First-principles data

compound; space group; method; result
MnPd3Cu3; #176; r²SCAN; "mean Bader basin volume (Mn) 11.1 Å³; mean Bader basin volume (Pd) 15.8 Å³; mean Bader basin volume (Cu) 12.0 Å³"
TlSbO2; #15; r2SCAN+rVV10; "mean Bader basin volume (Tl) 28.3 Å³; mean Bader basin volume (Sb) 22.7 Å³; mean Bader basin volume (O) 14.3 Å³"
La2AgBi4; P-4m2; r2SCAN+rVV10; "mean Bader basin volume (La) 24.1 Å³; mean Bader basin volume (Ag) 22.8 Å³; mean Bader basin volume (Bi) 36.2 Å³"
phase A (Mg7Si2O8(OH)6); -; r²SCAN; "mean Bader basin volume (Mg) 4.7 Å³; mean Bader basin volume (H) 1.8 Å³; mean Bader basin volume (Si) 2.9 Å³; mean Bader basin volume (O) 14.7 Å³"
Ba2CuZn; P63/mmc; r2SCAN+rVV10; "mean Bader basin volume (Ba) 46.2 Å³; mean Bader basin volume (Cu) 25.7 Å³; mean Bader basin volume (Zn) 26.9 Å³"
LaPdCuAu; #160; r²SCAN; "mean Bader basin volume (La) 21.8 Å³; mean Bader basin volume (Pd) 21.6 Å³; mean Bader basin volume (Cu) 15.0 Å³; mean Bader basin volume (Au) 24.9 Å³"
LaYRu4; #160; r²SCAN; "mean Bader basin volume (La) 19.4 Å³; mean Bader basin volume (Y) 14.5 Å³; mean Bader basin volume (Ru) 19.1 Å³"
C7H8Cl2Pt; #15; r2SCAN+rVV10; "mean Bader basin volume (Pt) 19.3 Å³; mean Bader basin volume (C) 9.1 Å³; mean Bader basin volume (H) 6.1 Å³; mean Bader basin volume (Cl) 30.7 Å³"
LiRh(CO3)2; R-3; r²SCAN; "mean Bader basin volume (Li) 3.1 Å³; mean Bader basin volume (Rh) 11.7 Å³; mean Bader basin volume (C) 2.8 Å³; mean Bader basin volume (O) 11.8 Å³"
V6CoAl; #200; r²SCAN; "mean Bader basin volume (V) 12.2 Å³; mean Bader basin volume (Co) 16.5 Å³; mean Bader basin volume (Al) 13.8 Å³"
PbUSiO6·H2O; #14; r²SCAN; "mean Bader basin volume (Pb) 22.7 Å³; mean Bader basin volume (U) 14.2 Å³; mean Bader basin volume (H) 1.9 Å³; mean Bader basin volume (Si) 2.9 Å³; mean Bader basin volume (O) 15.3 Å³"
Sc6C3As; #11; r²SCAN; "mean Bader basin volume (Sc) 11.5 Å³; mean Bader basin volume (C) 20.1 Å³; mean Bader basin volume (As) 29.5 Å³"
Sr2TbCu2GaO7; #46; r2SCAN+U; "mean Bader basin volume (Sr) 16.4 Å³; mean Bader basin volume (Tb) 13.1 Å³; mean Bader basin volume (Cu) 9.7 Å³; mean Bader basin volume (Ga) 9.6 Å³; mean Bader basin volume (O) 13.4 Å³"
La2Sc3Ga4; #14; r²SCAN; "mean Bader basin volume (La) 24.6 Å³; mean Bader basin volume (Sc) 13.6 Å³; mean Bader basin volume (Ga) 30.9 Å³"
RbGd3F10; #186; r²SCAN; "mean Bader basin volume (Rb) 24.9 Å³; mean Bader basin volume (Gd) 13.7 Å³; mean Bader basin volume (F) 13.9 Å³"
AcRh2Sn; #166; r²SCAN; "mean Bader basin volume (Ac) 25.6 Å³; mean Bader basin volume (Rh) 22.1 Å³; mean Bader basin volume (Sn) 21.9 Å³"
Li2AgIrF8; #65; r²SCAN; "mean Bader basin volume (Li) 3.2 Å³; mean Bader basin volume (Ag) 15.8 Å³; mean Bader basin volume (Ir) 11.8 Å³; mean Bader basin volume (F) 13.9 Å³"
ScW2Fe9; #166; r²SCAN; "mean Bader basin volume (Sc) 10.6 Å³; mean Bader basin volume (W) 17.1 Å³; mean Bader basin volume (Fe) 12.5 Å³"
TaNb2Ru3; Pmma; r²SCAN; "mean Bader basin volume (Ta) 12.9 Å³; mean Bader basin volume (Nb) 13.5 Å³; mean Bader basin volume (Ru) 18.3 Å³"
SrSnS2; #14; r2SCAN+rVV10; "mean Bader basin volume (Sr) 19.0 Å³; mean Bader basin volume (Sn) 24.7 Å³; mean Bader basin volume (S) 30.2 Å³"
Cs2KTlCl6; Fm-3m; r2SCAN+rVV10; "mean Bader basin volume (Cs) 41.9 Å³; mean Bader basin volume (K) 18.6 Å³; mean Bader basin volume (Tl) 17.0 Å³; mean Bader basin volume (Cl) 35.0 Å³"
La2Pt4Zn3Ga; #115; r²SCAN; "mean Bader basin volume (La) 21.2 Å³; mean Bader basin volume (Pt) 24.0 Å³; mean Bader basin volume (Zn) 13.2 Å³; mean Bader basin volume (Ga) 14.7 Å³"
BaSr2Zn2; P4/mbm; r²SCAN; "mean Bader basin volume (Ba) 44.4 Å³; mean Bader basin volume (Sr) 26.6 Å³; mean Bader basin volume (Zn) 42.5 Å³"
Ba2Mg16Ga; #160; r²SCAN; "mean Bader basin volume (Ba) 32.0 Å³; mean Bader basin volume (Mg) 22.7 Å³; mean Bader basin volume (Ga) 41.5 Å³"
Ca3Ag5; #189; r²SCAN; "mean Bader basin volume (Ca) 14.9 Å³; mean Bader basin volume (Ag) 29.3 Å³"
CoFeAlO4; P4122; r2SCAN+U; "mean Bader basin volume (Co) 11.0 Å³; mean Bader basin volume (Fe) 7.5 Å³; mean Bader basin volume (Al) 3.2 Å³; mean Bader basin volume (O) 12.3 Å³"
Fr3MoF8; I-42m; r2SCAN+U; "mean Bader basin volume (Fr) 39.9 Å³; mean Bader basin volume (Mo) 8.5 Å³; mean Bader basin volume (F) 14.3 Å³"
Sr3Pd2Sn3; #12; r²SCAN; "mean Bader basin volume (Sr) 20.7 Å³; mean Bader basin volume (Pd) 25.7 Å³; mean Bader basin volume (Sn) 37.5 Å³"
Rb4CaNp3O12; Im-3m; r2SCAN+U; "mean Bader basin volume (Rb) 22.4 Å³; mean Bader basin volume (Ca) 12.3 Å³; mean Bader basin volume (Np) 13.9 Å³; mean Bader basin volume (O) 14.7 Å³"
ThIr2Zn2; #123; r²SCAN; "mean Bader basin volume (Th) 20.8 Å³; mean Bader basin volume (Ir) 22.2 Å³; mean Bader basin volume (Zn) 13.5 Å³"
ScHfZrAl; #47; r²SCAN; "mean Bader basin volume (Sc) 12.7 Å³; mean Bader basin volume (Hf) 23.3 Å³; mean Bader basin volume (Zr) 21.1 Å³; mean Bader basin volume (Al) 25.6 Å³"
C13H16ClCuN3O3; #2; r2SCAN+rVV10; "mean Bader basin volume (N) 12.5 Å³; mean Bader basin volume (H) 5.4 Å³; mean Bader basin volume (Cu) 10.8 Å³; mean Bader basin volume (C) 9.4 Å³; mean Bader basin volume (O) 17.2 Å³; mean Bader basin volume (Cl) 30.9 Å³"